DFT results

Within SevenNet-0 (machine-learned potential), orthorhombic In2Al2As3Sb (#42) is found to have a θD from elastic constants of 230.0 K.
Within PET-OMat-S (machine-learned potential), cubic SnAu (#221) is found to have a θD from elastic constants of 60.96 K.
orthorhombic Zr2NbRh2 (#71) (constrained to the Zr2NbCo2 lattice) was studied in DFT (PBEsol), where its θD from elastic constants equals 308.6 K.
V6WFe (Amm2) was studied in DFT (PBEsol), where its θD from elastic constants equals 365.1 K.
Within DFT (PBEsol), orthorhombic LaIn2O4 (#63) is found to have a θD from elastic constants of 339.6 K.
MgSc2Se4 (I-4) was studied in DFT (PBEsol), where its θD from elastic constants equals 161.2 K.
monoclinic Pt16ZrBi (#12) was studied in DFT (PBEsol), where its θD from elastic constants equals 254.4 K.
LiIn3As2S2 (P-4m2) was studied in DFT (PBEsol), where its θD from elastic constants equals 241.7 K.